DFT results

a short-circuited metal-insulator-metal stack (metal: Mo(110), insulator: wurtzite Al0.67Sc0.33N(0001)) (bcc molybdenum constrained to the film's in-plane cell, ordered alloy 10 cationic layers thick with minority cations along zigzag chains, one domain, sharp interfaces) was studied in PBEsol with a finer k-mesh on r2SCAN+rVV10 geometries (remark: the same calculation in HSE06 missed its lab check), where its electron barrier (interface that the polarization points away from) equals 0.80 eV, its electron barrier (interface that the polarization points toward) equals 1.16 eV, its hole barrier (interface that the polarization points away from) equals 2.04 eV and its hole barrier (interface that the polarization points toward) equals 1.68 eV.
Within transition-state theory on PBEsol with r2SCAN+rVV10's prefactor, a single Mo adatom at a close-packed step, with Al in every second site of its edge, of Mo(110) (remark: the same calculation in r2SCAN+rVV10 missed its lab check on barriers; the adatom is metastable, as it's lower once it enters or rearranges the surface; the added element's arrangement is assumed) is found to have a rate per path of hopping on the terrace (25 °C) of 89 s⁻¹, a rate per path of hopping on the terrace (100 °C) of 11000 s⁻¹, a rate per path of hopping on the terrace (250 °C) of 2.5e+06 s⁻¹ and a rate per path of hopping on the terrace (400 °C) of 5.1e+07 s⁻¹.
A Ga atom (bonded to 4 O at 1.83 to 1.85 Å) in amorphous InGaZnO4 (undefected host, quenched structure no. 6) was studied in r2SCAN with semicore states (remark: such values missed their lab check; a learned potential made the glass), where its quadrupole coupling C_Q of ⁷¹Ga equals 14.1 MHz.
Within binary-encounter-Bethe (BEB) theory on Hartree-Fock orbitals with an ωB97M-V threshold, gaseous LaF3 (name: lanthanum trifluoride) (remark: not checked against measurements; Hartree-Fock's electronic state may differ from DFT's) is found to have a total electron-impact ionization cross section at 200 eV of 6.72 Å², a total electron-impact ionization cross section at 500 eV of 4.38 Å² and a total electron-impact ionization cross section at 1000 eV of 2.77 Å².
An O atom (bonded to 2 In and 1 Ga; 2.65 Å from the defect) at an O vacancy holding one H (charge +1; as H on metal; the missing O was bonded to 3 Ga; nearest metals Ga at 1.9 Å, Ga at 2.3 Å, Ga at 2.3 Å, Zn at 2.5 Å and Ga at 3.4 Å) in amorphous In-Ga-Zn oxide (In:Ga:Zn = 1:2:1) was studied in r2SCAN (remark: such values missed their lab check; a learned potential made the glass), where its quadrupole coupling C_Q of ¹⁷O equals 5.34 MHz and its field-gradient asymmetry η equals 0.63.
Within r2SCAN+rVV10, one Sb atom on a freestanding ML h-BN membrane with a double-vacancy (DV) defect (remark: not checked against measurements; leaving the opening costs more) is found to have a barrier to pass through the sheet from where it lands of 1.47 eV.
Within ωB97M(2)//PBE0-D3(BJ), the gas-phase reaction PH2(SMe) → PH2 + SMe (remark: not checked against measurements) is found to have a bond dissociation enthalpy at 298 K of 270.3 kJ/mol.
An Os atom occupying a Hf lattice site in monoclinic HfO2 (total magnetic moment 3 μB for q = +1 and 2 μB for q = 0) was studied in r2SCAN (remark: such barriers missed their lab check, and real ones can be far lower), where its Marcus capture barrier (electron capture at charge +1) equals 0.98 eV.
the reaction Mo(N(CH3)2)4(g) + 2 SiH3N(CH3)2(g) → MoSi2(s) + 6 CH3NCH2(g) + 6 H2(g) was studied in r2SCAN+rVV10//rev-vdW-DF2 (remark: this method missed its lab check, putting depositions too far uphill), where its electronic reaction energy equals 5.15 eV, its reaction free energy with each gas at 1 bar (200 °C) equals -1.71 eV, its reaction free energy with each gas at 1 bar (300 °C) equals -2.91 eV and its reaction free energy with each gas at 1 bar (400 °C) equals -4.11 eV.
a t-ZrO2 (110) slab in vacuum (P42/nmc, 6 cation layers) (indexed with a = 3.6 Å, b = 3.6 Å, c = 5.2 Å, coverage of 1 H2O per 26 Å² on each surface) was studied in one-shot HSE06 on r2SCAN+rVV10 orbitals and geometries (remark: not checked against measurements; it may have no barrier to the lower form; only metastable), where its energy relative to the bulk monoclinic (P21/c) phase and free H2O at 0 K equals 312.6 meV per cation.
Within HSE06-D3(BJ)//r2SCAN+rVV10, the reaction O-H* + Hf(NMe2)4 → O-Hf(NMe2)3* + HNMe2 (Hf(NMe2)4 = tetrakis(dimethylamido)hafnium) on wurtzite ZnO(0001) surface hydroxylated with 5.6 OH/nm² at bridging sites (1.08 nm² surface unit cell) (remark: r2SCAN+rVV10 missed its lab check on barriers; crowded by its periodic images; includes a rearrangement of the surface; the polar slab has an unscreened field) is found to have an activation barrier (from the adsorbed state) of 0.43 eV.
Within rev-vdW-DF2, Nb_3/ML-WSe2 (ML = monolayer) (lowest total energy among the structures sampled, no cluster-surface reaction) (remark: the same calculation in r2SCAN+rVV10 missed its lab check; a cluster changed between flat and heaped in this method) is found to have a binding energy per atom against isolated adatoms (positive if bound) of 2.11 eV, an energy to detach one atom as an isolated adatom of 3.59 eV and an energy per atom relative to the bulk metal of 3.24 eV.
Within r2SCAN on HSE06 geometries, an oxygen–titanium divacancy (V_O–V_Ti) in antiferrodistortive SrTiO3 (charge -1, spin 1/2, on the O site with 4 Sr and 2 Ti at a mean 2.49 Å, about C1 symmetry, nucleus: O with 1 Ti at 2.00 Å and 4 Sr at 2.49 to 3.06 Å, with the most spin) (remark: this charge is never the stable one; some of the distortion may be the host's own) is found to have a quadrupole coupling eQVzz/h of ¹⁷O of -12.2 MHz and a net spin on the atom (in its Voronoi cell) of 0.710 electrons.
Within transition-state theory on HSE06-D3(BJ)//r2SCAN+rVV10, the reaction O-H* + Ru(EtCp)2 → O-Ru(EtCp)* + EtCpH (Ru(EtCp)2 = bis(ethylcyclopentadienyl)ruthenium) at a full inhibitor layer of HCOOH (bound by HCOOH + OH* → CHO2* + H2O; 1.4 per nm²), less one molecule per cell, on model SiOCH: methylated a-SiO2, 2.8 Si-CH3 nm⁻², 1.4 OH nm⁻² (in-plane cell area 1.45 nm², pressure of the gas 10 Pa) (remark: not checked against measurements; one patch of a glass that a learned potential made; the slab may have a lower form; with estimated vibrations) is found to have a Arrhenius activation energy of the reaction from the adsorbed state (250 °C) of 2.56 eV, a log10 of the rate constant of the reaction from the adsorbed state in s⁻¹ (250 °C) of -11.5, a log10 of the reverse rate constant in s⁻¹ (250 °C) of 8.3, a Arrhenius activation energy of desorption of the gaseous product (250 °C) of 1.12 eV, a log10 of the rate constant of desorption of the gaseous product in s⁻¹ (250 °C) of 8.4 and a log10 of the reaction probability per collision (250 °C) of -23.7.
Within PBEsol, CaTiO3 (perovskite) ((111) film at +2% biaxial strain, space group Pc) (remark: not checked against measurements) is found to have a strain energy relative to the stress-free cell of 34.2 meV per formula unit and a mean in-plane stress (positive if tensile) of 5.0 GPa.
Within HSE06-D3(BJ)//r2SCAN+rVV10 with a CCSD(T) cluster correction, the reaction NH3(g) → NH2* + H* (dissociative adsorption) at the two atoms of one dimer (bare Si and bare Si) on (2×1)-reconstructed Si(001) slab with the remaining surface sites capped by Cl atoms (2.36 nm² surface cell) (remark: r2SCAN+rVV10 missed its lab check on barriers) is found to have an activation barrier (from the adsorbed state) of 1.25 eV, a transition-state energy (relative to the separated reactants) of -0.69 eV and a reverse barrier of 1.91 eV.